{"formula": "Si(100)-(2×1):NH2,H (one pair per dimer, NH2 confined to one side of the dimer row)", "case": "reaction NH2* + BuSH → SBu* + NH3 (BuSH = butanethiol), cell footprint 1.18 nm²", "xc": "ωB97M-V//r2SCAN+rVV10", "remark": "r2SCAN+rVV10 missed its lab check on barriers", "activation barrier (from the adsorbed state) [eV]": 0.60, "transition-state energy (relative to the separated reactants) [eV]": 0.03}
{"formula": "silanol-terminated alpha-cristobalite SiO2 (101) surface, 4.9 OH nm⁻², all single silanols", "case": "etch step (*NH)(*O)2SiF + HF(g) → (*O)2SiF2···*NH2 (HF adding across the Si-N back bond; NH in place of one of the site's O neighbours), simulation cell with a 1.63 nm² cross-section parallel to the surface", "xc": "ωB97M-V//r2SCAN+rVV10 with a CCSD(T) cluster correction", "remark": "r2SCAN+rVV10 missed its lab check on barriers", "activation barrier (from the adsorbed state) [eV]": 1.19, "transition-state energy (relative to the separated reactants) [eV]": 0.80, "reverse barrier [eV]": 1.17}